{"formula": "AgVO₃", "sg": "Cmme", "xc": "PBE", "formation enthalpy [eV atom⁻¹]": -1.70}
{"formula": "NaFePdF₆", "sg": "R3", "xc": "r²SCAN+U", "atomic volume [Å^3/atom]": 14.0}
{"formula": "NiCO₃", "sg": "P6₃22", "xc": "r²SCAN+U", "formation enthalpy [eV atom⁻¹]": -1.42, "expt.": "NiCO3 (R-3c): formation enthalpy -689.1 kJ/mol (single crystal, 298 K)"}
{"formula": "LiCuNiF₆", "sg": "R-3", "xc": "r²SCAN+rVV10", "max. atomic moment [Bohr magnetons]": 1.44, "μ_0M_s [T]": 0.00, "energy of the lowest non-ferromagnetic order relative to the ferromagnetic state [meV per magnetic atom]": -126.1}